- Si in Fd-3m, interstitial Ca at the Frank partial of interstitial type, Burgers vector 1/3⟨111⟩, line along ⟨110⟩, fault plane (111), core structure: 5/7 ring, with every atom fourfold, one defect per 15.4 Å of line: HSE06 on r²SCAN geometries (remark: not checked against measurements) stable q (core site, EF − EV = Eg/2) 2 e, stable q (bulk site, EF − EV = Eg/2) 2 e, core-site defect level (+2/+1) above bulk Ev 0.58 eV, Fermi level above the bulk VBM at which the defect in the bulk changes between charge states +2 and +1 0.92 eV
- Ag atom dissolved interstitially in amorphous SiBCN with 8% H content, EF = (E_VBM + E_CBM)/2: HSE06 on r²SCAN geometries (remark: not checked against measurements; the glass is a bond-switching model; no lower charge was tried; the guest binds to a flaw of the glass in some cells) minimum-energy charge state q 1 e
- Ge in Fd-3m, As on Ge's site at the 90° Shockley partial, Burgers vector 1/6⟨112⟩, line along ⟨110⟩, glide plane (111), core structure: glide set, with the single-period reconstruction, one defect per 16.1 Å of line: HSE06 on r²SCAN geometries (remark: not checked against measurements; an electronic state is unsure) stable q (core site, EF − EV = Eg/2) -1 e, stable q (bulk site, EF − EV = Eg/2) 1 e, core-site defect level (+1/-1) above bulk Ev 0.28 eV
- an extra Ag atom in amorphous SiOCN with 11% H, Fermi level at mid-gap: HSE06 on r²SCAN geometries (remark: not checked against measurements; the glass is a bond-switching model) minimum-energy charge state q 1 e
- extra Mo atom in ordinary-density amorphous SiO2 built by bond switching, EF = (E_VBM + E_CBM)/2: r2SCAN meta-GGA (remark: not checked against measurements; the glass is a bond-switching model) minimum-energy charge state q 1 e
- interstitially incorporated Mo in amorphous Ga2O3, EF = (E_VBM + E_CBM)/2: DD-PBE0 on r²SCAN geometries (remark: not checked against measurements; a learned potential made the glass; a higher charge may be more stable; charge or spin leaves the guest in some cells; an electronic state is unsure; this method may prefer other sites) minimum-energy charge state q 5 e
- extra Ge atom in organosilicate glass (SiCOH), CH2 bridge fraction 25%, EF = (E_VBM + E_CBM)/2: DD-PBE0 on r²SCAN geometries (remark: not checked against measurements; the glass is a bond-switching model; no lower charge was tried) minimum-energy charge state q 0.00 e
- interstitially incorporated Rh in amorphous ZrSiO4, EF = (E_VBM + E_CBM)/2: DD-PBE0 on r²SCAN geometries (remark: not checked against measurements; a learned potential made the glass) minimum-energy charge state q 1 e
- Si-rich a-SiN:H (13% H) containing one added Y atom, EF = (E_VBM + E_CBM)/2: PBEsol on r²SCAN geometries (remark: not checked against measurements; the glass is a bond-switching model) minimum-energy charge state q 1 e
- extra W atom in amorphous phosphosilicate with eight Si per P, EF = (E_VBM + E_CBM)/2: DD-PBE0 on r²SCAN geometries (remark: not checked against measurements; the glass is a bond-switching model; no lower charge was tried) minimum-energy charge state q 0.00 e
- cubic GaAs in No. 216, Ga-core undissociated 60° dislocation with N on the As site,, Burgers vector 1/2⟨110⟩, line along ⟨110⟩, glide plane (111), core structure: glide set, with a 5/7 ring and a single period, one defect per 16.0 Å of line: HSE06 on r²SCAN geometries (remark: not checked against measurements) stable q (core site, EF − EV = Eg/2) 0.00 e, stable q (bulk site, EF − EV = Eg/2) 0.00 e, core-site defect level (0/-1) above bulk Ev 0.98 eV, core-site defect level (-1/-2) above bulk Ev 1.01 eV
- Si-rich a-SiN:H (13% H) containing one added Ga atom, EF = (E_VBM + E_CBM)/2: r²SCAN+rVV10 on r²SCAN geometries (remark: not checked against measurements; the glass is a bond-switching model) minimum-energy charge state q 1 e
- interstitially incorporated Mo in amorphous Al3O3N, EF = (E_VBM + E_CBM)/2: DD-PBE0 on r²SCAN geometries (remark: not checked against measurements; a learned potential made the glass; a higher charge may be more stable) minimum-energy charge state q 2 e
- interstitially incorporated W in amorphous Si2N2O, EF = (E_VBM + E_CBM)/2: DD-PBE0 on r²SCAN geometries (remark: not checked against measurements; a learned potential made the glass; no lower charge was tried; the guest binds to a flaw of the glass in some cells) minimum-energy charge state q 0.00 e
- an extra Ir atom in amorphous MgAl2O4, Fermi level at mid-gap: r²SCAN+rVV10 on r²SCAN geometries (remark: not checked against measurements; a learned potential made the glass) minimum-energy charge state q 1 e
- hexagonal GaN in No. 186, Zn substituting for Ga at an a-type threading edge dislocation (TED), Burgers vector 1/3⟨11-20⟩, line along [0001], glide plane (1-100), core structure: 5/7 ring, one defect per 10.4 Å of line: HSE06 on r²SCAN geometries (remark: not checked against measurements) ground-state charge of the core-segregated defect, Fermi level 51% of the gap above the valence band edge 1 e, ground-state charge of the defect in bulk material away from the dislocation, Fermi level 51% of the gap above the valence band edge -1 e, core-site defect level (+1/-1) above bulk Ev 2.03 eV, Fermi level above the bulk VBM at which the defect in the bulk changes between charge states 0 and -1 0.27 eV
- cubic InP in No. 216, H interstitial at the In-core Lomer dislocation, Burgers vector 1/2⟨110⟩, line along ⟨110⟩, glide plane (001), core structure: 5/7 ring, one defect per 16.7 Å of line: HSE06 on r²SCAN geometries (remark: not checked against measurements; the crystal between the cell's cores is strongly sheared) stable q (core site, EF − EV = Eg/2) 1 e, stable q (bulk site, EF − EV = Eg/2) 1 e, Fermi level above the bulk VBM at which the defect in the bulk changes between charge states +1 and -1 1.33 eV
- hexagonal SiC in No. 186, V_C at the C core of the vacancy-type Frank partial, 4H polytype, b = 1/4[0001], line direction ⟨11-20⟩, fault plane (0001), lowest-energy core found, one defect every 12.3 Å along the line: HSE06 on r²SCAN geometries (remark: not checked against measurements) stable q (core site, EF − EV = Eg/2) 0.00 e, stable q (bulk site, EF − EV = Eg/2) 2 e, core-site defect level (+1/0) above bulk Ev 1.00 eV, Fermi level above the bulk VBM at which the defect in the bulk changes between charge states +2 and +1 1.66 eV, Fermi level above the bulk VBM at which the defect in the bulk changes between charge states +1 and 0 1.70 eV, Fermi level above the bulk VBM at which the defect in the bulk changes between charge states 0 and -2 2.74 eV
- interstitially incorporated Ni in amorphous Hf2Si2O5N2, EF = (E_VBM + E_CBM)/2: r²SCAN+rVV10 on r²SCAN geometries (remark: not checked against measurements; a learned potential made the glass) minimum-energy charge state q 0.00 e
- interstitially incorporated Y in amorphous LaAlO3, EF = (E_VBM + E_CBM)/2: DD-PBE0 on r²SCAN geometries (remark: not checked against measurements; a learned potential made the glass) minimum-energy charge state q 3 e
- interstitially incorporated Rh in amorphous Ta2O5, EF = (E_VBM + E_CBM)/2: PBEsol on r²SCAN geometries (remark: not checked against measurements; a learned potential made the glass) minimum-energy charge state q 3 e
- an extra Mg atom in hydrogenated amorphous silicon carbonitride (SiCN:H) with 21% H, Fermi level at mid-gap: PBEsol on r²SCAN geometries (remark: not checked against measurements; the glass is a bond-switching model; no lower charge was tried; the guest binds to a flaw of the glass in some cells) minimum-energy charge state q 0.00 e
- an extra W atom in amorphous Si4O5N2, Fermi level at mid-gap: r2SCAN meta-GGA (remark: not checked against measurements; a learned potential made the glass; no lower charge was tried) minimum-energy charge state q 0.00 e
- interstitially incorporated Ca in amorphous Zn2SiO4, EF = (E_VBM + E_CBM)/2: r2SCAN meta-GGA (remark: not checked against measurements; a learned potential made the glass) minimum-energy charge state q 2 e
- interstitially incorporated Co in amorphous SrTiO3, EF = (E_VBM + E_CBM)/2: PBEsol on r²SCAN geometries (remark: not checked against measurements; a learned potential made the glass) minimum-energy charge state q 2 e
- CdTe in F-43m, interstitial Ag at the perfect screw dislocation, Burgers vector 1/2⟨110⟩, line along ⟨110⟩, core structure: shuffle set, in the middle of a six-membered ring, one defect per 18.5 Å of line: HSE06 on r²SCAN geometries (remark: not checked against measurements) stable q (core site, EF − EV = Eg/2) 1 e, stable q (bulk site, EF − EV = Eg/2) 1 e, core-site defect level (+3/+1) above bulk Ev 0.37 eV
- cubic C in No. 227, C-site Ge at a full 60° dislocation, Burgers vector 1/2⟨110⟩, line along ⟨110⟩, glide plane (111), core structure: glide set, with a 5/7 ring and its core atoms paired along the line, one defect per 10.1 Å of line: HSE06 on r²SCAN geometries (remark: not checked against measurements) stable q (core site, EF − EV = Eg/2) 0.00 e, stable q (bulk site, EF − EV = Eg/2) 0.00 e, core-site defect level (0/-1) above bulk Ev 3.50 eV
- an extra W atom in porous organosilicate glass (SiCOH) with two methyl groups to three Si, Fermi level at mid-gap: DD-PBE0 on r²SCAN geometries (remark: not checked against measurements; the glass is a bond-switching model; a higher charge may be more stable; no lower charge was tried; this method may prefer other sites) minimum-energy charge state q 1 e
- an extra Mo atom in amorphous sp²-bonded BN, Fermi level at mid-gap: r²SCAN+rVV10 on r²SCAN geometries (remark: not checked against measurements; the glass is a bond-switching model) minimum-energy charge state q 1 e
- one additional Ga atom in an amorphous SiO2 network carrying one OH group per six Si atoms, EF = (E_VBM + E_CBM)/2: DD-PBE0 on r²SCAN geometries (remark: not checked against measurements; the glass is a bond-switching model) minimum-energy charge state q 1 e
- extra Sr atom in porous organosilicate dielectric (SiCOH) with 2 CH3 : 3 Si, EF = (E_VBM + E_CBM)/2: HSE06 on r²SCAN geometries (remark: not checked against measurements; the glass is a bond-switching model) minimum-energy charge state q 2 e
- isolated Sb atom dissolved in sp²-bonded a-BN, EF = (E_VBM + E_CBM)/2: r²SCAN+rVV10 on r²SCAN geometries (remark: not checked against measurements; the glass is a bond-switching model; the guest binds to a flaw of the glass in some cells) minimum-energy charge state q 0.00 e